Within r²SCAN, Be3Hg2Zn3S8 (P3m1) is found to have a mean electron effective mass of 0.26 m_e.

RuCo2PtRh2Al6 (Pmm2) was studied in BLYP, where its density of states within about 0.4 eV of the Fermi level equals 0.347 states/eV per atom.

Within MGGAC, Zr8SiC3 (R-3m) (P = 4 GPa) is found to have a density of states within about 0.4 eV of the Fermi level of 0.485 states/eV per atom.

BaSr5ZrO8 (Immm) was studied in r²SCAN, where its formation energy equals -3.16 eV/atom.